According to DD-PBE0 on HSE06 geometries, a Zn substitutional (Zn_Si) in diamond cubic silicon (charge -1, spin 1/2, about Cs symmetry, nucleus: Si with 4 Si at 2.36 to 2.37 Å, 3.81 Å from the atom with the most spin, mean of 2 alike) (remark: the isotropic part lacks core polarization) has an isotropic part of the ²⁹Si hyperfine tensor of -14.2 MHz and an axial component b of the ²⁹Si hyperfine tensor (A∥ = a + 2b) of -4.63 MHz.